We ran r²SCAN on HfZr3O8 (P-42m) and found that its effective mass of electrons is 0.87 m₀.
We ran WC on MgCd2Zn2S5 (R3m) and found that its effective mass of electrons is 0.17 m₀.
When monoclinic sodium carbonate (+3% biaxial (010) strain at constant perpendicular cell length) is calculated with GLLB-SC, the effective mass of electrons is 0.67 m₀.
We ran GGA-PBE on ZnCdW2O8 (P2) (ε_[100] = +1.6%, uniaxial) and found that its effective mass of electrons is 1.61 m₀.
We ran GGA-PBEsol on WCrO6 (P2_1) (remark: doubtful) and found that its effective mass of electrons is 1.04 m₀.
We ran rVV10 on Sn4S2TeSe (Pm) ((001) plane strained biaxially by +2.4%) (remark: doubtful) and found that its effective mass of electrons is 0.30 m₀.
When TaNbO5 (Pm) (-3% uniaxial strain along [001]) is calculated with vdW-DF-cx (remark: doubtful), the effective mass of electrons is 0.79 m₀.
When PbSnCl4 (R-3m) is calculated with GLLB-SC, the effective mass of electrons is 0.56 m₀.
We ran GGA-PBEsol on a free-standing 2D crystal of As4Se4BrClI2 (+2.25% uniaxial strain along the shortest lattice vector, other dimensions fixed) (remark: doubtful: the k-points may have missed a band edge, or a crossing of bands) and found that its effective mass of electrons is 0.24 m₀.
When HfSnSe4 (P-3m1) ((0001) plane strained biaxially by +1.6%) is calculated with GLLB-SC, the effective mass of electrons is 0.42 m₀.
When GeSiN2O (Cm) (uniaxial strain ∥ [100]: -1.5%, transverse dimensions constant) is calculated with GGA-PBE, the effective mass of electrons is 0.45 m₀.
We ran GGA-PBEsol on TlSbO3 (R-3) (remark: doubtful) and found that its effective mass of electrons is 1.80 m₀.